Q: What does r²SCAN give for ordered Bi2TeO8ICl [Cc]?
A: The average Bader charge of Bi is 2.08 e, the average Bader charge of Te is 3.42 e, the average Bader charge of I is 2.67 e, the average Bader charge of Cl is -0.67 e and the average Bader charge of O is -1.20 e.

Q: What does r²SCAN give for monazite-type YPO4?
A: The average Bader charge of Y is 2.36 e, the average Bader charge of P is 3.88 e and the average Bader charge of O is -1.56 e.